HSE06@PBE gives cubic sodium tetraselenoantimonate (at 4.5 GPa) a calculated smallest valence-to-conduction band gap at the same k-point of 1.573 eV.
CAM-B3LYP predicts that CaAt2 (calcium astatide) in P-3m1, trigonal has a calculated smallest valence-to-conduction band gap at the same k-point of 6.569 eV.
revPBE0 predicts that In2Al3As4Sb in Imm2, orthorhombic has a calculated smallest valence-to-conduction band gap at the same k-point of 1.944 eV.
DFT (LDA) predicts that Al2TeS4 in C2/m (+3% shear strain between [010] and [100]) has a calculated smallest valence-to-conduction band gap at the same k-point of 1.658 eV.
DFT-HSE06 predicts that BaCaTe2 in P4/mmm has a calculated smallest valence-to-conduction band gap at the same k-point of 2.322 eV.
GW (G0W0@r2SCAN) gives K4CuAgSbBi in Cm (+0.5% uniaxial strain along [001]) a calculated smallest valence-to-conduction band gap at the same k-point of 1.967 eV.
GFN1-xTB (tight binding) gives B7N3P3As in Imm2, orthorhombic (+2.4% uniaxial strain along [001], other dimensions held) a calculated smallest valence-to-conduction band gap at the same k-point of 2.428 eV.
DD-r2SCANH gives K2MgCl2I2 in I4/mmm, tetragonal (at 1.5 GPa) a calculated smallest valence-to-conduction band gap at the same k-point of 6.389 eV.